Calculated properties

Pt3Ir5Mo in Imm2 by r²SCAN => bulk modulus B 324 GPa